Computed values

When HfNbSi [I4/mmm, No. 139] is calculated with r²SCAN, the incompressibility is 161 GPa.
We ran r2SCAN+rVV10 on Hg₅Cd₅Se₄S₆ [P2, No. 3] and found that its incompressibility is 59 GPa.
When YRu₂Si₂ [I4/mmm, No. 139] is calculated with r²SCAN, the incompressibility is 160 GPa.
We ran r²SCAN on ErW₇Ir₂ [P4/mmm, No. 123] and found that its incompressibility is 260 GPa.
When L12 TiAl3 [Pm-3m] is calculated with GGA-PBEsol, the incompressibility is 112 GPa. Experimentally, TiAl3 (tI8, I4/mmm) has a bulk modulus of 105.6 GPa (polycrystal, average of single-crystal constants).
When Hf₄Zr₂PbSnB₁₀ [P3m1, No. 156] is calculated with r²SCAN, the incompressibility is 171 GPa.
When PbVO4 [C2/c] is calculated with r2SCAN+U, the incompressibility is 57 GPa.
When TiFeSb [Pnma, No. 62] is calculated with r²SCAN, the incompressibility is 97 GPa.
We ran r²SCAN on Sc₄SeS₄ [P1̄, No. 2] and found that its incompressibility is 80 GPa.
When Na2PtCuAl4Ge2 [I4/mmm] is calculated with r²SCAN, the incompressibility is 59 GPa.
When calcium orthotellurate [P3̄1c, No. 163] is calculated with r²SCAN, the incompressibility is 102 GPa.
When RhTiCl₆ [C2, No. 5] is calculated with r2SCAN+U, the incompressibility is 20 GPa.
When Mg6ScZr5N12 [P2/m] is calculated with r²SCAN, the incompressibility is 186 GPa.
We ran r²SCAN on beta-barium tetraborate and found that its incompressibility is 174 GPa.
We ran r²SCAN on LiRuO₃ [C2/c, No. 15] and found that its incompressibility is 91 GPa.
We ran r²SCAN on LaGeTaO6 [P312] and found that its incompressibility is 155 GPa.